{"formula": "indium at the asymmetric Σ9 (111)/(-1-15)[1-10] tilt boundary in face-centered cubic copper", "case": "solute swapped for a Cu atom 1.4 Å from the plane of the boundary, one per 1.00 nm² of boundary area", "xc": "DFT-r2SCAN", "remark": "this method missed its lab check", "E_seg vs. substitutional solute in bulk Cu (E_seg < 0: segregation favored) [eV]": -0.40}